crystal, space group, functional, result
IrCuAl2, P4/mmm, PBEsol, density of states N(E) averaged over approximately EF ± 0.2 eV 0.272 states/eV per atom; mean Fermi velocity ⟨vF⟩ 6.861 10⁵ m/s; shear modulus (VRH average) 82.28 GPa; Young's modulus (Voigt–Reuss–Hill average) 214.3 GPa; Poisson's ratio νH in the Hill approximation 0.302; longitudinal acoustic velocity (polycrystalline average) 5.448 km/s
monoclinic SnMoS4, "Cm, #8", optPBE-vdW, density of states N(E) averaged over approximately EF ± 0.2 eV 0.356 states/eV per atom